crystal, symmetry, system, theory, remark, theoretical minimum direct energy gap [eV], experiment
Zn2SeTe(11-20) slab, "R3m, no. 160", 8.3 Å slab, HSE06@PBE, -, 2.616, "bulk ZnSe0.5Te0.5 (alloy, F-43m): band gap 2.12 eV"
AlBr3, C2/m, -, PBEsol+D3(BJ), -, 3.693, -
Hg3B2O6, "R-3c, no. 167", "2D form, 1L", HSE06@PBE, -, 5.172, -
Ag3LiCl4(100) slab, "C2/m, no. 12", 12.8 Å slab, PBE, -, 1.766, -
zincblende GaP, "F-43m, no. 216", -, LDA, -, 1.590, "smallest direct gap 2.78 eV (zincblende, 300 K)"
SnTi2ZrS8, "P2, no. 3", "2D form, 2 layers thick", r2SCAN, "doubtful: the cells may differ in a second way, such as a distortion that only some of them made, so their differences needn't come from the stated change", 0.760, -
ScCu2InO4, C2/m, -, PBEsol, -, 1.246, -
HgCaF4(010) slab, "Cmmm, no. 65", 11.1 Å slab, HSE06@PBE, -, 3.824, -